Calculated properties

HSE06 predicts that Eu2O7Ta2 (Cmcm, No. 63) has a computed VBM–CBM gap of 0.00 eV.

r²SCAN gives Li5SbS (P4/mmm) a computed VBM–CBM gap of 1.03 eV.

r²SCAN gives Cu3RhSr2 (Fmmm, No. 69) a computed VBM–CBM gap of 0.00 eV.

HSE06 gives F6LiPbTi (Cc, No. 9) a computed VBM–CBM gap of 3.29 eV.

HSE06 gives sodium yttrium oxide (R-3m, No. 166) a computed VBM–CBM gap of 6.02 eV.

r2SCAN+rVV10 gives As4Cl7Hg6Ti (Pa-3, No. 205) a computed VBM–CBM gap of 0.43 eV.

HSE06 gives iron telluride (Cmme, No. 67) a computed VBM–CBM gap of 1.11 eV.

HSE06 predicts that Se8Ti5 (C2/m, No. 12) has a computed VBM–CBM gap of 0.37 eV.

HSE06 predicts that Cr2KO8Pd (P-3, No. 147) has a computed VBM–CBM gap of 1.63 eV.

HSE06 predicts that AuBi5Ca8 (I-4, No. 82) has a computed VBM–CBM gap of 0.85 eV.

r²SCAN predicts that AuIrSr3 (C2/m, No. 12) has a computed VBM–CBM gap of 0.00 eV.

HSE06 gives RbSnAs (P3m1) a computed VBM–CBM gap of 0.74 eV.

HSE06 predicts that Cr2O8TmY (F222, No. 22) (remark: 4f levels left out) has a computed VBM–CBM gap of 1.94 eV.

HSE06 predicts that Ag2SiTe3 (P21/c, No. 14) has a computed VBM–CBM gap of 1.18 eV.

r²SCAN gives Hf2InRh2 (P4/mbm, No. 127) a computed VBM–CBM gap of 0.00 eV.

HSE06 gives CsF6HgK (P3m1, No. 156) a computed VBM–CBM gap of 2.52 eV.